In replacing Al (site 4 of 6) in AgCu₃Al₆ in P3m1, No. 156 (1 in 24) was studied in DFT-HSE06, where its density of states within about 0.4 eV of the Fermi energy equals 0.233 states/eV per atom.
Within DFT (LDA), a neutral S vacancy (next to 2 Mn and 1 Pt) in Mn3PtS8 in R-3m (24-atom cell) (remark: doubtful: the moment doesn't fit the electron count, so bands are partly filled on this k-mesh) is found to have a total spin magnetic moment of the cell of 17.65 μB and a maximum spin magnetic moment on a single atom of 3.128 μB.
The (11-20) surface of FeCoNi3 in R3m (4.9 Å film) was studied in DFT-PBEsol, where its mean NN distance equals 2.367 Å, its separation of the film's two opposite outermost atomic planes equals 3.660 Å and its min. internuclear distance equals 2.348 Å.
Within LAK, a neutral Cu-on-Al antisite (8-fold site) in Co3CuAl4 in P4/mmm (32-atom cell, from the pure elements) (remark: doubtful: it includes the strain energy of another functional's geometry) is found to have an E_form of 1.8 eV.
Within r2SCAN+D4, the (010) surface of LiCaGaN2 in P21/c (10.3 Å film) is found to have an ionization potential (IP) of 4.0 eV.
Sc₇SnO₁₂ in P1, No. 1 (middle pair) was studied in DFT (LDA), where its calculated largest energy gap near the Fermi level equals 2.044 eV and its calculated E_gap (HOMO-LUMO) equals 1.473 eV.
Within DFT-r2SCAN, a 2D sheet of HfSn₂S₆ in C2/m, No. 12 (1 layer) is found to have an ionization potential (IP) of 7.0 eV.
Within HISS, Ba₄Bi₂O(100) in I4mm, No. 107 (10.4 Å film) (remark: doubtful: the cells may differ in a second way, such as a distortion that only some of them made, so their differences needn't come from the stated change) is found to have a calculated band-gap energy of 0.6 eV.
Within DFT-r2SCAN, MgPb₂SSe₂(100) in Imm2, No. 44 (4.1 Å film) is found to have an ionization potential (IP) of 5.0 eV.
Ga replacing Au (11-fold site) in Au₂Zn₃Sn₂ in P6₃/mmc, No. 194 (1 in 12) was studied in optB88-vdW (remark: doubtful: it includes the strain energy of another functional's geometry), where its ΔE_sub equals 0.8 eV.
Within DFT-PBEsol, Lu₅Ga₃O in Fmmm, No. 69 is found to have a density of states within about 0.4 eV of the Fermi energy of 0.530 states/eV per atom.
A 2D sheet of In₆TeS₃Se₂ in Cm, No. 8 (1 layer) was studied in r2SCAN+D3(BJ), where its ΔEf equals -0.6 eV/atom.
A neutral Zn-on-Cu antisite in BaCuZnAl in R3m, No. 160 (32-atom cell, from the pure elements) was studied in DFT-HSE06 (remark: doubtful: it includes the strain energy of another functional's geometry), where its E_form equals 0.1 eV.
Within DFT-r2SCAN, ordered Hf₂Sb₀.₂₅As₀.₇₅ in Amm2, No. 38 is found to have a density of states within about 0.4 eV of the Fermi energy of 0.512 states/eV per atom and a ΔH_mix relative to Hf₂As (I4/mmm) and Hf₂Sb (I4/mmm) of 25.07 meV per atom.
Within WC, YAgSe₂ in P2/m, No. 10 (remark: doubtful) is found to have a CBM effective mass of 0.51 m₀.
Zr₂NiAsP(112̄0) in P6₃/mmc, No. 194 (3.8 Å film) was studied in HSE12 (remark: doubtful: it includes the strain energy of another functional's geometry), where its specific surface energy equals 1.7 J/m^2.